{"formula": "Mg2ZnS2Se", "sg": "Cmc21", "case": "(110) surface, 18.0 Å film", "xc": "HSE06 hybrid DFT", "VBM depth below vacuum [eV]": 7.0}
{"formula": "monoclinic NbWCl8", "sg": "#5", "xc": "r2SCAN+D3(BJ)", "mean separation ⟨d⟩ between tungsten and its 7 closest neighbors [angstrom]": 2.439, "mean separation ⟨d⟩ between niobium and its 7 closest neighbors [angstrom]": 2.484}
{"formula": "AgCuGa2Te3Se", "sg": "P1", "xc": "SevenNet-0 (machine-learned potential)", "polycrystalline shear wave velocity [km s⁻¹]": 1.516, "Debye temperature from elastic constants [K]": 166.6}
{"formula": "orthorhombic ordered RuCl2.5I0.5", "sg": "#38", "xc": "rev-vdW-DF2", "average DOS within approximately ±0.4 eV of the Fermi level [states/eV per atom]": 0.718}
{"formula": "monoclinic Sr2ZnNAs (100) surface", "sg": "#11", "case": "film thickness 6.5 Å", "xc": "TM", "VBM depth below vacuum [eV]": 2.2}
{"formula": "Ta6Mo2W3Co", "sg": "Immm", "xc": "r2SCAN meta-GGA", "ΔE_f [eV/atom]": -0.1}
{"formula": "orthorhombic Zr2TiSiO8", "sg": "#35", "case": "neutral Zr monovacancy (site 2 of 2), pure-element reservoirs, 48-atom supercell", "xc": "MACE-MPA-0+D3(BJ) (machine-learned potential)", "defect formation energy [eV]": 13.9}
{"formula": "trigonal Si5C3 (11-20) surface", "sg": "#156", "case": "film thickness 6.3 Å", "xc": "Tersoff (force field)", "surface energy per unit area [J/m2]": 1.7}
{"formula": "VMoTaO6", "sg": "P-421m", "case": "(100) surface, 9.5 Å film", "xc": "r2SCAN meta-GGA", "mean nearest-neighbor separation [angstrom]": 1.889, "slab thickness between the outermost nuclei [angstrom]": 9.760, "shortest interatomic distance [angstrom]": 1.790}
{"formula": "Ag3Zn3Ga2", "sg": "C2/m", "xc": "PET-OMAD-S (machine-learned potential)", "remark": "doubtful: it relaxed to a cell whose proportions differ from the given one's by over 8%", "ΔE_f [eV/atom]": 0.0}
{"formula": "Hf3Ti4N7", "sg": "I4mm", "case": "Zr substituting for Ti (site 4 of 4), 25% Zr", "xc": "r2SCAN+SOC", "average DOS within approximately ±0.4 eV of the Fermi level [states/eV per atom]": 0.359}
{"formula": "tetragonal NbZnGa", "sg": "#129", "xc": "PBEsol+DMFT", "largest lasting magnetic moment of any d shell in the paramagnetic regime [μB]": 0.042, "largest equal-time local magnetic moment of any d shell [μB]": 1.750, "quasiparticle mass enhancement": 1.107}
{"formula": "cubic Cs2NaScH6 (110) surface", "sg": "#225", "case": "film thickness 6.3 Å", "xc": "GGA-PBEsol", "E_vac − E_CBM [eV]": 1.8}
{"formula": "Mg2CoBr6", "sg": "P-31m", "case": "sheet, 1 layer", "xc": "rev-vdW-DF2", "reciprocal of the direction-averaged inverse hole effective mass [m_0]": 3.112, "maximum site-projected spin moment [μB]": 2.434}
{"formula": "Ta2AlC MAX phase", "case": "Pt at the Al position, substituted fraction x = 1/8", "xc": "r2SCAN meta-GGA", "cell parameter a [angstrom]": 3.080, "c [angstrom]": 13.95, "average nearest-neighbor distance at the 12-coordinate dopant site [angstrom]": 2.970, "per-atom volume change ΔV/V_0 [%]": 0.277}
{"formula": "VW3N4", "sg": "Imm2", "case": "(100) surface, 7.1 Å film", "xc": "HSE06 hybrid DFT", "remark": "doubtful: it includes the strain energy of another functional's geometry", "surface energy per unit area [J/m2]": 2.2}
{"formula": "tetragonal Co3Pt4Ni", "sg": "#139", "xc": "AM05", "average DOS within approximately ±0.2 eV of the Fermi level [states/eV per atom]": 1.195, "spin polarisation near the Fermi level [%]": -62.30, "maximum site-projected spin moment [μB]": 1.881}
{"formula": "Zr3Ag5", "case": "(110) film, about 7 Å thick, with Mg for the outermost Ag", "xc": "GGA-PBEsol", "remark": "doubtful: a label or description may not fit the structure that was computed", "minimum distance d_min from a substitution site to any atom in the rest of the slab [angstrom]": 2.679}
{"formula": "trigonal La2YLu3O9", "sg": "#156", "case": "Ba at the Lu position (site 2 of 3), substituted fraction x = 1/9", "xc": "r2SCAN meta-GGA", "remark": "doubtful: the result may have an error that comes from the set-up or the analysis", "average nearest-neighbor distance at the 4-coordinate dopant site [angstrom]": 2.578}
{"formula": "orthorhombic PbClBr", "sg": "#62", "xc": "SOGGA", "calculated direct band gap [eV]": 3.380}
{"formula": "Nb3CN2", "sg": "Cmc21", "case": "neutral Nb vacancy (next to 1 C and 5 N), 24-atom cell, from the pure elements", "xc": "GGA-PBEsol", "defect formation energy [eV]": 3.3}
{"formula": "VMoGe4", "sg": "Cmme", "xc": "r2SCAN meta-GGA", "ΔE_f [eV/atom]": -0.1}
{"formula": "Ti2Si", "sg": "P63/mmc", "case": "(10-10) surface, 3.8 Å film", "xc": "HSEsol", "remark": "doubtful: it includes the strain energy of another functional's geometry", "surface energy per unit area [J/m2]": 2.7}
{"formula": "orthorhombic TiRu6Al5 (010) surface", "sg": "#65", "case": "film thickness 6.3 Å", "xc": "r2SCAN+SOC", "WF [eV]": 4.7}
{"formula": "In3Se4", "case": "neutral Se monovacancy (6-fold site) in a sheet, supercell of 28 atoms", "xc": "r2SCAN+SOC", "average DOS within approximately ±0.4 eV of the Fermi level [states/eV per atom]": 0.141}
{"formula": "monoclinic Mg3Cd3S4Te2", "sg": "#6", "case": "neutral Mg monovacancy (site 1 of 3), supercell of 24 atoms", "xc": "r2SCAN meta-GGA", "average outward breathing displacement of the defect's nearest neighbours [angstrom]": -0.033, "maximum host-atom displacement [angstrom]": 0.456}
{"formula": "tetragonal Cu2ZnI4", "sg": "#111", "case": "Ga at the Zn position, substituted fraction x = 1/4", "xc": "GGA-PBEsol", "total spin magnetic moment of the cell [μB]": 0.926, "maximum site-projected spin moment [μB]": 0.211}
{"formula": "LaLuO3", "sg": "Pnma", "xc": "MACE-MPA-0 (machine-learned potential)", "average volume per atom [Å³ per atom]": 15}
{"formula": "tetragonal Ti4In2C (001) surface", "sg": "#141", "case": "film thickness 12.7 Å", "xc": "BLYP", "average DOS within approximately ±0.2 eV of the Fermi level [states/eV per atom]": 1.074}
{"formula": "rhombohedral Ti6Ni7 (10-11) surface", "sg": "#166", "case": "film thickness 12.1 Å", "xc": "PET-OMat-S (machine-learned potential)", "surface energy per unit area [J/m2]": 2.2}
{"formula": "tetragonal YbRu2Si2", "sg": "#139", "case": "neutral Si monovacancy, supercell of 25 atoms", "xc": "HSE06 hybrid DFT", "average DOS within approximately ±0.4 eV of the Fermi level [states/eV per atom]": 0.667}
{"formula": "BaSr2Zn4", "sg": "Immm", "xc": "r2SCAN meta-GGA", "ΔE_f [eV/atom]": -0.2}